[r2SCAN] amorphous gallium zinc oxide with an atomic Ga:Zn ratio of 5:1, Ga atom (bonded to 4 O; 3.93 Å from the defect) at interstitial H (charge -1; as H on metal; nearest metals Zn at 1.6 Å, Ga at 1.8 Å, Ga at 2.7 Å, Ga at 2.8 Å and Ga at 2.8 Å) (remark: such values missed their lab check; a learned potential made the glass; usually not the lowest form at this charge): ⁷¹Ga C_Q = -22.8 MHz, electric field gradient asymmetry parameter = 0.80
[HSE06 on r2SCAN geometries] amorphous In-Ga-Zn oxide (In:Ga:Zn = 3:2:1), Ga atom (bonded to 5 O; 3.46 Å from the defect) at an O vacancy with one H 2.4 Å away (charge -1; as H on metal; the missing O was bonded to 1 In, 1 Ga and 2 Zn; the metals nearest to the vacant site are In at 1.7 Å, In at 1.9 Å, Ga at 2.5 Å, In at 2.5 Å and In at 3.4 Å) (remark: such values missed their lab check; a learned potential made the glass; it may ionize in a larger cell; metals trap two of the electrons, and in HSE06 such forms are almost never as stable as charge +1): ⁷¹Ga C_Q = 14.3 MHz
[HSE06 on r2SCAN geometries] Ga2O3 with an amorphous structure, Ga atom (bonded to 4 O at 1.82 to 1.87 Å), quenched structure 6, no defects (remark: such values missed their lab check; a learned potential made the glass): ⁷¹Ga C_Q = 9.2 MHz
[HSE06 on r2SCAN geometries] amorphous indium gallium oxide with an atomic In:Ga ratio of 1:5, Ga atom (bonded to 4 O; 3.28 Å from the defect) at interstitial H (charge +1; as a hydroxyl; nearest metals Ga at 2.2 Å, Ga at 2.5 Å, In at 2.6 Å, Ga at 2.8 Å and Ga at 3.0 Å) (remark: such values missed their lab check; a learned potential made the glass): ⁷¹Ga C_Q = -20.0 MHz
[LAK on r2SCAN geometries] amorphous indium gallium oxide with an atomic In:Ga ratio of 1:2, Ga atom (bonded to 4 O; 3.10 Å from the defect) at an O vacancy (charge +2; the missing O was bonded to 3 Ga; nearest metals Ga at 1.9 Å, Ga at 2.1 Å, Ga at 2.4 Å, Ga at 3.1 Å and In at 3.3 Å) (remark: such values missed their lab check; a learned potential made the glass): ⁷¹Ga C_Q = 11.3 MHz
[HSE06 on r2SCAN geometries] amorphous gallium zinc oxide with an atomic Ga:Zn ratio of 1:1, Ga atom (bonded to 5 O; to 4 O without the defect; 3.86 Å from the defect) at interstitial H (charge -1; as a hydroxyl; nearest metals Ga at 2.5 Å, Zn at 2.6 Å, Zn at 2.7 Å, Ga at 2.7 Å and Ga at 3.6 Å) (remark: such values missed their lab check; a learned potential made the glass; metals trap two of the electrons; includes a lasting rearrangement of the glass): ⁷¹Ga C_Q = 19.1 MHz
[HSE06 on r2SCAN geometries] amorphous gallium zinc oxide with an atomic Ga:Zn ratio of 2:1, Ga atom (bonded to 4 O; 3.71 Å from the defect) at interstitial H (charge -1; as H on metal; nearest metals Ga at 1.6 Å, Zn at 2.1 Å, Zn at 2.8 Å, Ga at 2.9 Å and Zn at 3.5 Å) (remark: such values missed their lab check; a learned potential made the glass; usually not the lowest form at this charge; includes a lasting rearrangement of the glass): ⁷¹Ga C_Q = 20.2 MHz
[HSE06 on r2SCAN geometries] amorphous indium gallium zinc oxide with an atomic ratio of In:Ga:Zn = 1:4:1, Ga atom (neighbours O at 1.85, 1.86 and 1.95 Å; H at 1.61 Å; nearest metal Ga at 3.11 Å; 1.61 Å from the defect) at an O vacancy holding two H (charge +2; as one H on metal and a hydroxyl; the missing O was bonded to 2 Ga and 1 Zn; nearest metals Ga at 1.8 Å, Ga at 1.9 Å, Zn at 2.6 Å, Ga at 2.9 Å and Ga at 3.7 Å) (remark: such values missed their lab check; a learned potential made the glass; the sign means little, as η is near 1): ⁷¹Ga C_Q = 19.1 MHz, electric field gradient asymmetry parameter = 0.99
[r2SCAN] amorphous In-Ga-Zn oxide (In:Ga:Zn = 1:3:2), Ga atom (bonded to 4 O at 1.84 to 1.88 Å), defect-free, quenched sample 6 (remark: such values missed their lab check; a learned potential made the glass): ⁷¹Ga C_Q = -10.7 MHz, electric field gradient asymmetry parameter = 0.86
[r2SCAN] amorphous indium gallium zinc oxide with an atomic ratio of In:Ga:Zn = 2:3:1, Ga atom (bonded to 4 O; 3.50 Å from the defect) at an O vacancy holding one H (charge +1; as H on metal; the missing O was bonded to 1 In and 2 Ga; nearest metals Ga at 1.6 Å, In at 2.5 Å, Ga at 2.8 Å, Ga at 2.8 Å and In at 3.2 Å) (remark: such values missed their lab check; a learned potential made the glass; includes a lasting rearrangement of the glass; the sign means little, as η is near 1): ⁷¹Ga C_Q = 8.5 MHz, electric field gradient asymmetry parameter = 0.95
[r2SCAN] amorphous indium gallium zinc oxide with an atomic ratio of In:Ga:Zn = 1:3:6, Ga atom (bonded to 5 O at 1.82 to 2.07 Å), quenched structure 6, no defects (remark: such values missed their lab check; a learned potential made the glass): ⁷¹Ga C_Q = -22.4 MHz, electric field gradient asymmetry parameter = 0.26